LAK on r²SCAN geometries gives an O atom (bonded to 2 Ga and 1 Zn; 2.98 Å from the defect) at an O vacancy (charge +2; the missing O was bonded to 1 In and 2 Ga; nearest metals Ga at 1.9 Å, Ga at 2.0 Å, In at 2.6 Å, In at 3.0 Å and Zn at 3.5 Å) in low-density a-InGaZnO$_{4}$ model with ρ = 5.24 g·cm⁻³ (remark: such values missed their lab check; a learned potential made the glass) a ¹⁷O NMR quadrupolar coupling parameter C_Q of 6.60 MHz.